Computed values

We ran LAK on r2SCAN geometries on an O vacancy holding two H (charge +1; as two H on metals; the missing O was bonded to 1 Ga and 2 Zn; nearest metals Zn at 1.8 Å, Ga at 2.2 Å, Zn at 2.5 Å, Zn at 3.3 Å and Ga at 3.7 Å) in amorphous InGaZnO4 of low density (5.53 g/cm³) (remark: not checked against measurements; a learned potential made the glass; the structure isn't a minimum in HSE06; this form is never the stable one in HSE06) and found that its standard deviation of the complete electron paramagnetic resonance line shape from hyperfine coupling to indium, gallium and hydrogen nuclei is 9.9 mT, its standard deviation of the full EPR spectrum due to In, Ga and H hyperfine splittings excluding the largest-contributing nucleus is 6.4 mT and its effective fraction of the ~170-atom cell over which the spin is delocalised (participation ratio) is 0.076.
When an O vacancy (charge +1; the missing O was bonded to 3 Ga; nearest metals Ga at 1.8 Å, Ga at 2.0 Å, Ga at 2.3 Å, Ga at 3.2 Å and Ga at 3.7 Å) in Ga-Zn-O in the amorphous phase (Ga:Zn at. ratio 5:1) is calculated with LAK on r2SCAN geometries (remark: not checked against measurements; a learned potential made the glass; this form is never the stable one in HSE06), the standard deviation of the complete electron paramagnetic resonance line shape from hyperfine coupling to indium, gallium and hydrogen nuclei is 97.5 mT, the standard deviation of the full EPR spectrum due to In, Ga and H hyperfine splittings excluding the largest-contributing nucleus is 10.0 mT and the effective fraction of the ~170-atom cell over which the spin is delocalised (participation ratio) is 0.033.